Calculated properties

At the transition-state theory on optB88-vdW//r2SCAN+rVV10 (no better than guessing on published processes) level, the initial uptake of WCl5 with no inhibitor on clean Cu(111) vs. amorphous SiO2 with 4.1 OH/nm² (P_prec = 10 Pa) (remark: r2SCAN+rVV10 missed its lab check on sticking probabilities; first steps on ideal surfaces, not a film's selectivity; one patch of a glass that a learned potential made; the limits are for a further step that takes 1 s or no time; the slab has a lower form; this approach missed its lab check on selectivity; uptake on Cu(111) may be too high) shows a lower limit of log10 of the uptake-rate ratio Cu(111)/SiO2 at 400 °C of -1.4, a lower limit of log10 of the uptake-rate ratio Cu(111)/SiO2 at 550 °C of -3.6, a log10(uptake rate on Cu(111) / uptake rate on SiO2) at 400 °C, upper limit of 0.7 and a log10(uptake rate on Cu(111) / uptake rate on SiO2) at 550 °C, upper limit of 1.2.